Computed values

tetragonal Hf4NiSi (P4/mcc), neutral Hf_Ni, 24-atom cell by HSE06 → density of states within about 0.4 eV of the Fermi level 0.707 states/eV per atom
Ti2Nb3Ta2C7 (Cm), neutral C vacancy (site 3 of 7), 42-atom cell by r2SCAN+SOC → density of states within about 0.4 eV of the Fermi level 0.317 states/eV per atom
orthorhombic Ga3AlP2Sb2 (Amm2), neutral V_Ga (site 1 of 2), 32-atom cell, from the pure elements by PBEsol → formation energy 2.2 eV
monoclinic Sc4In2AlN7 (C2/m), neutral Sc_In, 42-atom cell by DSH → calculated widest gap near the Fermi level 2.352 eV, calculated gap between filled and empty levels 2.352 eV
tetragonal Ba2ZrCrO6 (I4/mmm), neutral V_O, 30-atom cell by HSE06 → net spin moment of the cell 8 μB, largest spin moment on one atom 2.432 μB
SrPtAuAl5 (Imm2), (100) surface, 8.2 Å film by vdW-DF2 (remark: doubtful) → density of states within about 0.2 eV of the Fermi level 0.502 states/eV per atom
tetragonal Pd4NiCu3 (P4/mmm), neutral V_Cu (site 3 of 3), 32-atom cell, from the pure elements by r2SCAN+rVV10 → formation energy 1.3 eV
rhombohedral Ti3N (R-3c), Sn_Ti, 1 in 24 by r2SCAN+SOC → density of states within about 0.4 eV of the Fermi level 0.698 states/eV per atom
ZrWMoS6 (Cm), sheet, 1 layer by r2SCAN+rVV10 → electron affinity 5.9 eV
tetragonal MnPdAl2(110) (P4/mmm), 4.0 Å film by optB86b-vdW+SOC (remark: doubtful: it includes the strain energy of another functional's geometry) → surface energy 1.8 J/m²
IrB (Pnma), (010) surface, 7.7 Å film by PET-MAD-S 1.6 (machine-learned potential) → surface energy 2.5 J/m²
MgHfPtZn (F-43m) by r2SCAN+D3(BJ)+SOC → density of states within about 0.2 eV of the Fermi level 0.420 states/eV per atom, mean Fermi velocity 4.235 10⁵ m/s
orthorhombic YbPd2Si(010) (Pnma), 6.9 Å film by PBEsol → work function 4.1 eV
monoclinic CaMgCu(010) (P21/c), 8.5 Å film by PET-MAD-S 1.6 (machine-learned potential) → surface energy 0.8 J/m²
tetragonal Y4Au3Zn(110) (P4/mmm), 7.5 Å film by r2SCAN → calculated band gap 0.0 eV
tetragonal YRuIrSi2 (I-4m2), neutral V_Y, 25-atom cell, from the pure elements by MACE-MPA-0 (machine-learned potential) → formation energy 4.4 eV
tetragonal BaSrO2 (P4/mmm) by r2SCAN → elastic constant C44 42.46 GPa, Poisson's ratio (Hill average) 0.267, longitudinal speed of sound in a polycrystal 5.108 km/s, transverse speed of sound in a polycrystal 2.879 km/s, elastic Debye temperature 355.0 K
Hf2TiS2Se4, As_S in a sheet, 1 in 6 by r2SCAN+rVV10+SOC (remark: doubtful) → work function 6.0 eV
rhombohedral Ba2Mg3Al (R-3m), neutral V_Mg, 24-atom cell, from the pure elements by PET-OMat-S (machine-learned potential) → formation energy 0.6 eV
Ta7Nb9 (Pm-3m), neutral Ta vacancy (site 1 of 3), 32-atom cell, Nb-rich by HSE06 (remark: doubtful: it includes the strain energy of another functional's geometry) → formation energy 2.4 eV
orthorhombic PtAgCuAl3 (Pmm2), Fe_Cu, 1 in 4 by PBEsol+DMFT → largest lasting moment of a d shell in the paramagnet 1.692 μB, largest instantaneous moment of a d shell 2.167 μB
V5Co (Cmmm) by PBEsol → volume 12 Å³ per atom
cubic K3ReH6(110) (Fm-3m), 9.0 Å film by optB88-vdW (remark: doubtful: it includes the strain energy of another functional's geometry) → surface energy 0.6 J/m²
trigonal Y3PdIn2Al3 (P31m), neutral B_i, 27-atom cell by HSE06 → density of states within about 0.4 eV of the Fermi level 0.282 states/eV per atom
monoclinic ZnCdHg2S3Se (Pm) by Stillinger-Weber (force field) → volume 24 Å³ per atom
cubic ScNi4Au (F-43m) by MACE-MPA-0 (machine-learned potential) → bulk modulus 159 GPa
tetragonal Ta7Mo (P4/mmm), W_Mo, 1 in 4 by r2SCAN → substitution energy 0.1 eV
tetragonal ScNb2Si2(100) (P4/mbm), 17.1 Å film by HSE06 → work function 3.8 eV
monoclinic YGaI4 (C2/m) by RS-DDH → calculated widest gap near the Fermi level 2.256 eV, calculated gap between filled and empty levels 2.256 eV
SrCaCuSb (I-4m2) by LDA → volume 26 Å³ per atom
orthorhombic MgNiO2 (Pmmm) by mBEEF → calculated widest gap near the Fermi level 2.366 eV, calculated gap between filled and empty levels 2.366 eV
orthorhombic SrPtSn3 (Fmm2) by SevenNet-l3i5 (machine-learned potential) → shear modulus (Hill average) 4.51 GPa, Young's modulus (Hill average) 13.22 GPa, elastic constant C11 76.69 GPa, elastic constant C12 52.33 GPa, elastic constant C13 62.92 GPa, elastic constant C33 87.89 GPa